When MgZn4 (I4/m) is calculated with r2SCAN, the product of resistivity and electron mean free path along the c direction is 8.205 10⁻¹⁶ Ω m².
We ran r2SCAN on AgLaPt (P4/nmm, #129) and found that its product of resistivity and electron mean free path along the c direction is 17.18 10⁻¹⁶ Ω m².
We ran r2SCAN on ScInO (R-3m, #166) and found that its product of resistivity and electron mean free path along the c direction is 46.35 10⁻¹⁶ Ω m².
When Au5Si (P-62m, #189) is calculated with r2SCAN, the product of resistivity and electron mean free path along the c direction is 9.289 10⁻¹⁶ Ω m².
When HfRu2Si2 (I4/mmm, #139) is calculated with r2SCAN, the product of resistivity and electron mean free path along the c direction is 10.07 10⁻¹⁶ Ω m².
When La2InTe (P4/mmm) is calculated with PBEsol, the product of resistivity and electron mean free path along the c direction is 18.38 10⁻¹⁶ Ω m².
When Hf3PdAg2 (P4/mmm, #123) is calculated with PBEsol, the product of resistivity and electron mean free path along the c direction is 11.99 10⁻¹⁶ Ω m².
When LaNi2P2 (I4/mmm, #139) (at 2.5 GPa) is calculated with r2SCAN, the product of resistivity and electron mean free path along the c direction is 12.69 10⁻¹⁶ Ω m².
We ran r2SCAN on PdNiAgIn2 (P3m1) and found that its product of resistivity and electron mean free path along the c direction is 9.394 10⁻¹⁶ Ω m².
When RuSn2 (I4/mcm, #140) is calculated with PBEsol, the product of resistivity and electron mean free path along the c direction is 13.19 10⁻¹⁶ Ω m².
When Ca3Cd2Al (P4/mmm) is calculated with r2SCAN, the product of resistivity and electron mean free path along the c direction is 16.69 10⁻¹⁶ Ω m².
We ran r2SCAN on SrCa2AgN (P4/mmm, #123) and found that its product of resistivity and electron mean free path along the c direction is 19.73 10⁻¹⁶ Ω m².
We ran PBEsol on ScZr3Ga2 (P-4m2, #115) and found that its product of resistivity and electron mean free path along the c direction is 23.85 10⁻¹⁶ Ω m².
When BaNi2As2 (P-3m1, #164) is calculated with r2SCAN, the product of resistivity and electron mean free path along the c direction is 19.29 10⁻¹⁶ Ω m².
When AlAu (P-3m1, #164) (2 + 2 superlattice) is calculated with r2SCAN, the product of resistivity and electron mean free path along the c direction is 15.85 10⁻¹⁶ Ω m².
When Co2Si3 (P-3m1, #164) is calculated with PBEsol, the product of resistivity and electron mean free path along the c direction is 21.33 10⁻¹⁶ Ω m².
We ran PBEsol on InCu3O2 (R-3m, #166) (at 15 GPa) and found that its product of resistivity and electron mean free path along the c direction is 55.43 10⁻¹⁶ Ω m².
When ZrPd2P2 (P-3m1, #164) is calculated with r2SCAN, the product of resistivity and electron mean free path along the c direction is 7.990 10⁻¹⁶ Ω m².
We ran r2SCAN on Ru2PtIn (I4/mmm) and found that its product of resistivity and electron mean free path along the c direction is 11.71 10⁻¹⁶ Ω m².
When Zr2ZnAl3 (R-3m, #166) is calculated with r2SCAN, the product of resistivity and electron mean free path along the c direction is 25.92 10⁻¹⁶ Ω m².
When SrNbIr2Al (I-4m2) is calculated with r2SCAN, the product of resistivity and electron mean free path along the c direction is 17.36 10⁻¹⁶ Ω m².
We ran r2SCAN on LaYCu2Ga2 (P-3m1, #164) (on the lattice of LaYCu2Si2) and found that its product of resistivity and electron mean free path along the c direction is 12.98 10⁻¹⁶ Ω m².
When MgYAg2Si2 (P-3m1) is calculated with r2SCAN, the product of resistivity and electron mean free path along the c direction is 12.33 10⁻¹⁶ Ω m².
When SrIrGa3 (I4mm, #107) is calculated with r2SCAN, the product of resistivity and electron mean free path along the c direction is 18.74 10⁻¹⁶ Ω m².
We ran PBEsol on YCuIn (P63/mmc, #194) (on the lattice of ScCuIn) and found that its product of resistivity and electron mean free path along the c direction is 6.012 10⁻¹⁶ Ω m².
When SrScZn2Ga2 (P-3m1) is calculated with r2SCAN, the product of resistivity and electron mean free path along the c direction is 28.61 10⁻¹⁶ Ω m².
We ran r2SCAN on CuGaZn (P4/nmm, #129) (on the lattice of CuGaAl) and found that its product of resistivity and electron mean free path along the c direction is 9.277 10⁻¹⁶ Ω m².
We ran r2SCAN on AlGa (R-3m, #166) (on the lattice of MgGa) (remark: doubtful) and found that its product of resistivity and electron mean free path along the c direction is 6.368 10⁻¹⁶ Ω m².
When AuSn2In (I4/mmm, #139) is calculated with r2SCAN, the product of resistivity and electron mean free path along the c direction is 9.139 10⁻¹⁶ Ω m².
We ran PBEsol on LaIrP (I41md, #109) and found that its product of resistivity and electron mean free path along the c direction is 23.36 10⁻¹⁶ Ω m².
When TaCu2Al3 (P4mm, #99) is calculated with PBEsol, the product of resistivity and electron mean free path along the c direction is 12.49 10⁻¹⁶ Ω m².
When CaRu2Zn2B (P4/mmm, #123) is calculated with r2SCAN, the product of resistivity and electron mean free path along the c direction is 14.80 10⁻¹⁶ Ω m².